Simulation summary

| crystal | symmetry | case | method | remark | result |
|---|---|---|---|---|---|
| pristine InAs(110) surface | - | reaction SiH3(NiPr2) → SiH3* + NiPr2* (dissociative adsorption), 1.57 nm² simulation cell | r2SCAN+rVV10 | - | zero-point correction to the activation barrier (from the adsorbed state) -0.05 eV; zero-point correction to the transition-state energy (relative to the separated reactants) -0.03 eV; zero-point correction to the adsorption energy before reaction 0.01 eV; zero-point correction to the reaction energy (from the separated reactants to the product) -0.05 eV |
| amorphous In-Ga-Zn oxide (In:Ga:Zn = 1:4:1) | - | O atom (bonded to 1 In and 2 Ga at 1.84 to 2.11 Å), defect-free, quenched sample 3 | r2SCAN meta-GGA | such values missed their lab check; a learned potential made the glass | quadrupole coupling C_Q of ¹⁷O 5.87 MHz; field-gradient asymmetry η 0.09 |
| niobium(III) nitride (NbN) | P-6m2, No. 187 | O bound to the Nb vacancy | RPBE on rescaled r2SCAN geometries | not checked against measurements | log10 of the vacancies per host atom needed to trap half of the O (100 °C) -13.7; log10 of the vacancies per host atom needed to trap half of the O (400 °C) -8.0; log10 of the vacancies per host atom needed to trap half of the O (800 °C) -5.4 |
| 4H-carborundum | - | Au_Si center, 4H polytype, charge +1, spin 1, on the hexagonal site of Si, about Cs symmetry, nucleus: Si with 4 C at 1.86 to 1.89 Å, 3.78 Å from the atom with the most spin, mean of 2 alike | HSE06 hybrid DFT | the ground state is unsure | net spin on the atom (in its Voronoi cell) 0.011 electrons; net s spin on the atom (in its PAW sphere) -0.002 electrons; net p spin on the atom (in its PAW sphere) -0.005 electrons; net d spin on the atom (in its PAW sphere) 0.009 electrons |